Computed values

PBE gives hexagonal FeGeNi (+1.6% biaxial strain in the (11-20) plane) a strain normal to the (11-20) plane of -2.045 %.
r²SCAN predicts that BeZn3S4 (P3m1) (+1% biaxial strain in the (11-20) plane) has a strain normal to the (11-20) plane of -0.759 %.
PBE predicts that CaClF (P6_3/mmc) (+2% biaxial strain in the (11-20) plane) has a strain normal to the (11-20) plane of -2.044 %.
PBE+D3(BJ) gives t-elemental selenium (-2% biaxial strain in the (11-20) plane) a strain normal to the (11-20) plane of 2.247 %.
PBEsol predicts that tantalum tungsten molybdenum nitride (TaW2Mo3N6) (P3m1) (+0.75% biaxial strain in the (11-20) plane) has a strain normal to the (11-20) plane of -1.073 %.
PBEsol gives AsGa3NP (P3m1) (+2.4% biaxial strain in the (11-20) plane) a strain normal to the (11-20) plane of -1.779 %.
PBE+D3(BJ) predicts that hafnium vanadium platinum selenide (HfVPtSe6) (P3m1) (+2% biaxial strain in the (11-20) plane) has a strain normal to the (11-20) plane of -0.950 %.
PBE predicts that iron germanide (Fe7Ge4) (P-6m2) (+1% biaxial strain in the (11-20) plane) has a strain normal to the (11-20) plane of -0.804 %.
PBE gives hcp gold (P6_3/mmc) (-0.8% biaxial strain in the (11-20) plane) a strain normal to the (11-20) plane of 1.510 %.
PBEsol gives ordered AlP0.5As0.5 (R3m) (-2.4% biaxial strain in the (11-20) plane) a strain normal to the (11-20) plane of 1.721 %.
PBEsol gives hexagonal lanthanum oxysulphide (+1.2% biaxial strain in the (11-20) plane) a strain normal to the (11-20) plane of -1.040 %.
PBEsol predicts that MgCdZn2O4 (P3m1) (+1% biaxial strain in the (11-20) plane) has a strain normal to the (11-20) plane of -1.154 %.
PBEsol gives TaWCo6 (P-6m2) (+0.75% biaxial strain in the (11-20) plane) a strain normal to the (11-20) plane of -0.535 %.
PBEsol gives InGaAl2N4 (P3m1) (-1% biaxial strain in the (11-20) plane) a strain normal to the (11-20) plane of 0.736 %.
PBEsol predicts that lanthanum boride (LaB2) (P6/mmm) (+1.5% biaxial strain in the (11-20) plane) has a strain normal to the (11-20) plane of -1.719 %.
LDA gives Cd6S3SeTe2 (P3m1) (+3% biaxial strain in the (11-20) plane) a strain normal to the (11-20) plane of -3.064 %.
PBE predicts that lithium zinc carbide (LiZnC12) (P6/mmm) (+0.8% biaxial strain in the (11-20) plane) has a strain normal to the (11-20) plane of -0.145 %.
LDA gives Mg3S2Se (P-3m1) (-1% biaxial strain in the (11-20) plane) a strain normal to the (11-20) plane of 0.594 %.
PBE gives paraelectric lithium metaniobate (+1% biaxial strain in the (11-20) plane) a strain normal to the (11-20) plane of -0.582 %.
PBE gives ordered GaP0.5Sb0.5 (R3m) (-1.2% biaxial strain in the (11-20) plane) a strain normal to the (11-20) plane of 0.756 %.
PBEsol gives indium gallium aluminum oxide (In2GaAlO6) (R3) (+0.75% biaxial strain in the (11-20) plane) a strain normal to the (11-20) plane of -0.552 %.
PBE gives magnesium tin nitride (P3m1) (+1.6% biaxial strain in the (11-20) plane) a strain normal to the (11-20) plane of -1.036 %.
PBE gives MoSn3S8 (R-3m) (-3.6% biaxial strain in the (11-20) plane) a strain normal to the (11-20) plane of 2.681 %.
PBE+D3(BJ) gives CuP2SbSe6 (P-31c) (+0.8% biaxial strain in the (11-20) plane) a strain normal to the (11-20) plane of -0.541 %.